* Ti7Al6 in R-3m, neutral Ti-on-Al antisite, 52-atom cell: DFT (PBEsol) density of states within about 0.4 eV of the Fermi level 0.903 states/eV per atom
* CuNi2 in #15, (100)-oriented surface, film 9.5 angstroms in thickness: DFT (PBEsol) magnetic moment 0.34 μB/atom
* zeta-Cu10Sn3 in #176, copper-site gold (AuCu) (site 2 of 4), on 1 of 20 sublattice sites: MS0 (remark: doubtful: it includes the strain energy of another functional's geometry) substitution energy -0.07 eV
* Br6Tl2W in #87: BEEF-vdW calculated band gap 0.00 eV